Calculated properties

An O atom (bonded to 3 In, 1 Ga and 1 Zn at 1.96 to 2.47 Å) in In-Ga-Zn oxide (amorphous, 3:2:1 metal atomic ratio) (melt-quench model no. 4, without defects) was studied in LAK on r2SCAN geometries (remark: such values missed their lab check; a learned potential made the glass), where its ¹⁷O quadrupole coupling C_Q (eQV_zz/h) equals -2.40 MHz.
Within PBEsol, the band of the antisymmetric C-H stretch of CH3 bonded to N (the higher in wavenumber of 2 such; 5 modes per cell) at the reacting site after the step O-SiMe3* + Sn(NMe2)4 → O-Sn(NMe2)3* + SiMe3(NMe2) (earlier: SiMe3(NMe2) binds at O-H and loses NMe2 as HNMe2) on α-cristobalite SiO₂(101) slab bearing 4.9 single silanols (≡Si-OH) per square nanometer of surface (simulation cell of 1.6 nm²) (remark: the product may have lower forms) is found to have an average length of the stretching bonds of 1.103 Å.
Within PBEsol on r2SCAN geometries, Co migration by the vacancy mechanism in IrAl (Pm-3m) (on Ir's site, paired with a vacancy of Ir) (remark: not checked against measurements; an upper bound; activation energies built on it missed their lab check) is found to have an activation energy for migration in three dimensions of 4.55 eV and an E_saddle,max (solute hops) − E_min (solute–vacancy pair) of 3.18 eV.
the aqueous cleavage of the Si-O bond of Si(CH3)2-O in the ring Si(CH3)2O(SiH2O) (a cluster model of a low-k organosilicate) by acid hydrolysis with H3O⁺ (3 further explicit waters, etchant at 1 mol/L, associative path) was studied in ωB97M-V/C-PCM//B3LYP-D4 (remark: this method missed its lab check; probably too high, as the hydronium must stay beside the bond), where its ΔG(separated reactants → reactant complex) at 25 °C equals 41.0 kJ mol⁻¹, its relative Gibbs energy of TS1 (Si-O formation, 25 °C, separated reactants taken as zero) equals 48.3 kJ mol⁻¹, its free energy of the adduct intermediate relative to the isolated reactants at 25 °C equals 51.9 kJ mol⁻¹, its Gibbs energy of the Si–O cleavage/H-transfer transition state TS2 at 25 °C relative to the reactants at infinite separation equals 51.3 kJ mol⁻¹ and its Gibbs energy ΔG of the post-reactive complex relative to the reactants at infinite separation (25 °C) equals -53.8 kJ mol⁻¹.
Within r2SCAN molecular dynamics, one impact of a neutral 25 eV Cl atom on β-Si₃N₄(0001), bare and reconstructed (normal incidence, impact parameters 1.78 Å to N (0.8 Å deep) and 0.46 Å to Si (1.9 Å deep), slab at 0 K, depth measured from the topmost host atom, positive inward) (remark: one trajectory, not a mean) is found to have a projectile–nearest-atom separation at 0.8 fs of 3.39 Å, a projectile–nearest-atom separation at 6.1 fs of 2.87 Å, a projectile–nearest-atom separation at 11.4 fs of 2.41 Å, a projectile–nearest-atom separation at 16.8 fs of 2.06 Å, a projectile–nearest-atom separation at 22.8 fs of 1.56 Å and a projectile–nearest-atom separation at 25 fs of 1.48 Å.
Within rev-vdW-DF2, CH₃Cl* → CH₃* + Cl* on the Si-terminated Mo₅Si₃(110) surface (remark: this method missed its lab check) is found to have an activation energy from the adsorbed reactant of 0.39 eV and an ETS − E(gas-phase reactant) of -0.06 eV.
An O atom (bonded to 1 Si at 1.59 Å and 1 Ga at 1.78 Å with an angle of 123°; 2.8 Å from the defect's centre; 1.5 Å into the amorphous SiO2 from the interface at the N face (000-1) of GaN) at an N dangling bond (backed by three Ga) with S in place of the N (charge 0; 0.4 Å into the GaN from the interface at the N face (000-1) of GaN) in a stack of slab of GaN with SiO₂-covered polar faces was studied in HSE06 ΔSCF (remark: atoms' shifts narrowly missed their lab check; one small model of the interface), where its ΔEB(O 1s) relative to the same atom in the defect-free system equals -0.35 eV.
Zn on Si's site next to interstitial Cr in diamond cubic Si (Fd-3m) (charge +1, spin 3/2, about C3v symmetry, nucleus: Si with 4 Si at 2.35 to 2.37 Å, 6.03 Å from the atom with the most spin, mean of 6 alike) was studied in r2SCAN on HSE06 geometries (remark: may be spin-contaminated; the isotropic part lacks core polarization), where its Fermi-contact hyperfine coupling a for silicon-29 equals 2.54 MHz and its axial spin-dipolar term b of the ²⁹Si A-tensor (A∥ = a_iso + 2b) equals 0.79 MHz.
Within r²SCAN, the Lu_Hf–Sn_Hf center in monoclinic hafnium dioxide (lowest-energy configuration for each charge state) (remark: one charge would lose its carrier to a band; not checked against measurements) is found to have a (0/-) acceptor level above the valence band of 0.00 eV, a pressure dependence of the (0/-1) level above EV, d(ET − EV)/dP of 0 meV/GPa and a rate of change with pressure of EC − ET for the (0/-1) level of 6 meV/GPa.
Within a mean-field microkinetic model on optB88-vdW//rev-vdW-DF2 (worse than guessing on published processes), thermal ALD, film: RuAl, starting surface: RuAl(110), mixed Al/Ru termination, pulse sequence: Ru(CO)₅, Al(CH₃)₃ (doses: 10 Pa for 2 s then 100 Pa for 10 s, with 5 s purges) (remark: this model missed its lab check; growth from the precursor alone may be false; the model has no sink for the precursor's carbon, so any that stays limits growth; saturation is unsure, as dense layers rebuild the surface; no growth of RuAl, with solid C favoured; that may be false, as this functional puts deposition too far uphill) is found to have a net GPC (Al, 400 °C) of 0.00 atoms/nm² and a net GPC (Ru, 400 °C) of 0.00 atoms/nm².
Within r²SCAN, InGaZnO4 (R3m) with Se on 11.1% of the Ga sites (1.4×10²¹ cm⁻³) (crystal with Ga and Zn in separate layers, periodic array of neutral dopants, at the undoped r2SCAN lattice, second-lowest competing form, site symmetry 1) (remark: not checked against measurements) is found to have an energy relative to the preferred form with site symmetry m of 0.26 eV, an average first-shell distance around selenium of 2.092 Å, a distance from Se to its closest neighboring atom of 1.951 Å, a longest Se nearest-neighbor bond length of 2.477 Å and a displacement Δr of Se relative to the host lattice site of 0.45 Å.
C on N's site next to a vacancy of B in h-BN (P63/mmc) (at the measured lattice, charge -1, spin 1/2, about C1 symmetry, nucleus: N with 2 B at 1.47 to 1.59 Å and 1 C at 1.59 Å, 1.59 Å from the atom with the most spin) was studied in HSE06 (remark: a lower, rearranged state exists), where its PAW-sphere p spin population of the atom equals 0.025 electrons.
Within ωB97M-V/SMD//B3LYP-D4, the aqueous cleavage of the Si-O bond of Si(OH)2-O in the ring Si(OH)2O(SiH2O)3 (a cluster model of SiO2) by water (helped by NH3) (3 further explicit waters, etchant at 1 mol/L, associative path) (remark: this method missed its lab check) is found to have an activation free energy at 25 °C (largest rise from the reactants or any earlier minimum) of 62.6 kJ mol⁻¹, a common logarithm of the transition-state theory (TST) rate per bond per second in 1 molar etchant at 25 °C of 1.8 and a log k2 (Eyring, per bond, k2 in M⁻¹ s⁻¹, 25 °C, infinite dilution) of 1.8.
Within PBE0-D3(BJ)/SMD//B3LYP-D4, the aqueous cleavage of the In-O bond of In(OH)2(H2O)-OGa(OH)2(H2O) (a cluster model of an oxide of In, Ga, Zn or Sn, such as IGZO or ITO) by H2O2 (keeping its O-O bond) (3 extra explicit H2O, [etchant] = 1 M, incoming ligand coordinates to the metal first) (remark: this method missed its lab check; the change with temperature is unreliable; the metal has fewer neighbors than in many solids, so may react far more easily than its film; the metal may hold too few waters; ωB97M-V's barriers on metals are below measured ones; forms with a further bridge, which can be much lower, were left out) is found to have a common logarithm of the transition-state theory (TST) rate per bond per second in 1 molar etchant at 80 °C of 6.4.
Within PBEsol ΔSCF on HSE06 geometries, a Si atom (bonded to 1 H at 1.50 Å, 2 O at 1.64 Å and 1 Si at 2.28 Å; bonded to the added H; 0.5 Å into the amorphous SiO2 from the interface) at interstitial H (charge 0; spin moment 1 μB; 0.1 Å into the Si from the interface) in a stack of SiO₂/Si(001) stack (structure 2) (remark: atoms' shifts narrowly missed their lab check; one small model of the interface; the mean of any spin-split line; the frozen core made Si's shifts 12% too large in test molecules; includes this model's interface dipole) is found to have a Si 2p core-level shift relative to the mean binding energy inside defect-free Si of 1.66 eV.
Within rev-vdW-DF2//r2SCAN+rVV10, the etch step (*Ge)2(*GeH)Ge• + Cl2(g) → (*Ge)2(*GeH)GeCl + Cl(g) (the dangling bond taking Cl from Cl2) on dimerized Ge(100)-(2×1) with one terminal Ge-H bond per dimer atom (in-plane cell area of 1.28 nm²) (remark: r2SCAN+rVV10 missed its lab check on barriers; no saddle was found; other bonds change too; semilocal DFT tends to lower or remove radicals' barriers; the barrier from the intact adsorbed state is unknown) is found to have an overall activation energy (maximum energy rise from any state to any later state, desorption included) of 1.78 eV.
A free-standing 0.44 nm diameter [111] nanowire of OsSi (osmium monosilicide) (Pm3̄m, #221) (6-atom Os₃Si₃ repeat unit) was studied in PBEsol on rescaled r2SCAN geometries, where its maximum atomic magnetic moment equals 0.63 Bohr magnetons, its minimum atomic magnetic moment m_min (negative when opposite to the largest moment) equals -0.03 Bohr magnetons and its sum of local magnetic moments per 6-atom cell equals 1.78 Bohr magnetons.
An In atom (bonded to 4 O; to 6 O without the defect; 2.31 Å from the defect) at an O vacancy with one H 3.2 Å away (charge -1; as H on metal; the missing O was bonded to 3 In and 1 Ga; the metals nearest to the vacant site are Zn at 1.4 Å, In at 1.8 Å, In at 2.3 Å, Ga at 3.0 Å and Ga at 3.5 Å) in amorphous InGaZnO4 of low density (5.53 g/cm³) was studied in LAK on r2SCAN geometries (remark: such values missed their lab check, which had only other elements; a learned potential made the glass; metals trap two of the electrons, and in HSE06 such forms are almost never as stable as charge +1; includes a lasting rearrangement of the glass), where its indium-115 quadrupolar coupling C_Q equals -173 MHz.
CH₃CH₂OH* dissociation to CH₂CH₂OH* and H* on Ru(0001) with 1.9 preadsorbed methylcyclopentadienyl groups per nm² (A = 1.59 nm²) was studied in rev-vdW-DF2 (remark: this method missed its lab check on clean surfaces' barriers; any barrier to entering the layer is left out), where its ETS − E(gas-phase reactant) equals 0.17 eV.
Within HSE06, an O vacancy near the interface of SiO2 on 4H-SiC(1-100) (5.5 Å into the amorphous SiO2 from interface 1, at a site bonded to 2 Si) (remark: one site in one model; this method missed its lab check) is found to have an effective correlation energy U for defect charge q = +1 of -0.60 eV.
CH₃OH_ad on the rhodium (111) facet already bearing Cp ligands at a surface density of 1.9 nm⁻² (A = 1.57 nm²) was studied in rev-vdW-DF2 (remark: this method missed its lab check on clean surfaces), where its surface binding energy of the adsorbate, Eb (negative if bound) equals -0.54 eV.
An O atom (neighbours Ga at 1.98 Å (which has 4 O), In at 2.05 Å (4 O), In at 2.06 Å (5 O), Zn at 2.11 Å (4 O); 1.87 Å from the defect) at an O vacancy (charge +2; the missing O was bonded to 3 In and 1 Zn; nearest metals Zn at 2.1 Å, In at 2.3 Å, In at 2.4 Å, In at 2.6 Å and Ga at 3.8 Å) in amorphous In-Ga-Zn oxide (In:Ga:Zn = 3:1:1) (1 eV broadening, energy scale calibrated to ZnO's measured peak) was studied in r2SCAN with a full core hole (remark: such values missed their lab check; a learned potential made the glass), where its oxygen K-edge XAS onset (0.25 Mb cross-section threshold) equals 532.29 eV, its centroid energy of the O K-edge absorption spectrum between 528 and 548 eV equals 538.44 eV, its energy position of peak 1 of 2 in the O K-edge X-ray absorption near-edge structure equals 535.5 eV and its O K-edge photoabsorption peak location (no. 2 of 2) equals 537.6 eV.
the ligand redistribution HfHI₃(g) + BH₃(g) → HfH₂I₂(g) + BH₂I(g) was studied in r2SCAN-D4//ωB97X-D3(BJ) (remark: not checked against measurements), where its H(products) − H(reactants) at 298 K equals 123.7 kJ mol⁻¹.
Within PBEsol, a lone tungsten adatom on a pseudomorphic Ru monolayer film on Ta(110) (remark: not checked against measurements; the adatom is metastable, as it's lower once it enters or rearranges the surface; it may sink or react before it hops; the adatom is partly embedded, or the surface buckles under it; the clean slab's structure differs between functionals; the added element's arrangement is assumed) is found to have an activation energy for adatom hopping along the easiest direction of 0.520 eV.
An In atom (bonded to 5 O; 2.74 Å from the defect) at an O vacancy (charge 0; the missing O was bonded to 1 In and 2 Zn; nearest metals Zn at 1.9 Å, Zn at 2.0 Å, Ga at 2.7 Å, In at 2.7 Å and Zn at 3.5 Å) in In-Ga-Zn oxide (amorphous, 1:1:2 metal atomic ratio) was studied in LAK on r2SCAN geometries (remark: such values missed their lab check, which had only other elements; a learned potential made the glass), where its indium-115 quadrupolar coupling C_Q equals 282 MHz.
An O atom (neighbours In at 2.07 Å (which has 5 O), In at 2.16 Å (5 O), In at 2.19 Å (6 O)) in amorphous In-Zn oxide (In:Zn = 1:2) (defect-free, quenched sample 6, 1 eV broadening, energy scale calibrated to ZnO's measured peak) was studied in r2SCAN with a full core hole (remark: such values missed their lab check; a learned potential made the glass), where its oxygen K-edge XAS onset (0.25 Mb cross-section threshold) equals 530.99 eV, its centroid energy of the O K-edge absorption spectrum between 528 and 548 eV equals 538.35 eV, its energy position of peak 1 of 2 in the O K-edge X-ray absorption near-edge structure equals 532.4 eV and its O K-edge photoabsorption peak location (no. 2 of 2) equals 538.6 eV.
Within ωB97M-V/SMD//B3LYP-D4, the aqueous reaction between H₂O and the [SiF₃(BH₃)]⁻ anion yielding SiF₃(OH) and [BH₄]⁻ (1 M undissociated species in pure water, implicit solvent only) (remark: checked against only a few measurements) is found to have a Gibbs free energy of reaction at 25 °C of -49.4 kJ mol⁻¹ and a ΔE_rxn (electronic) of -34.8 kJ mol⁻¹.
Within rev-vdW-DF2, the reaction Hf(N(CH3)2)2(NH3)(Cp)* → Hf(N(CH3)2)2(NH2)(Cp)* + H* on Hf/N-terminated HfN(100) (remark: the barrier may be too low, as DFT didn't follow the whole path) is found to have a stretched N-H bond length in the TS geometry (bond breaking) of 1.33 Å, a magnitude of the imaginary frequency at the transition state in the rigid-slab approximation of 1322 cm-1, a net adsorbate charge at the transition state from Bader analysis of -0.67 e and a ZPE(TS) − ZPE(reactant state) of -0.08 eV.
Within ωB97M-V//r2SCAN+rVV10, the reaction Ga* + 3 F* + 3 Htfac(g) → Ga vacancy + Ga(tfac)3(g) + 3 HF(g) (tfac = trifluoroacetylacetonate) at a top Ga atom (originally bonded to 3 F and 2 O) on fluorinated β-Ga2O3(010), with 11.6 F per nm² (1.37 nm² cell) (remark: r2SCAN+rVV10 missed its lab check on which materials etch; the surface is metastable, as it has a lower form) is found to have an overall reaction energy per atom removed of 3.38 eV.
Cu (fcc) sigma-3 (112)[11̄0] symmetric tilt grain boundary containing Hf (one solute per 0.63 nm² of boundary area) was studied in PBEsol (remark: the same calculation in r2SCAN missed its lab check), where its minimum segregation energy over all sites, relative to a substitutional site in bulk Cu (negative if bound) equals -0.53 eV.
Within G₀W₀@r2SCAN + r2SCAN relaxation energies, the point defect Ir_Mg in ordered Mg₀.₅Zn₀.₅O (Pmc2₁, #26) (atomically ordered alloy) (remark: spin-orbit coupling matters here, and is left out; less sure for a partly filled d or f shell; an unsure finite-size correction; the host's gap may be too narrow; not converged with the cell's size; not checked against measurements) is found to have a (3+/2+) triple donor level above the valence band of 1.25 eV.
Within PBE0-D3(BJ)/SMD//B3LYP-D4 with no outer waters, the aqueous conversion of [BaCl(H2O)7]⁺ (distorted dodecahedral, singlet) to [BaCl(H2O)6]⁺ (pentagonal bipyramidal, singlet) (balancing H2O in the liquid state) (remark: not checked against measurements) is found to have a Gibbs energy change under standard-state conditions at 25 °C of 5.9 kJ mol⁻¹.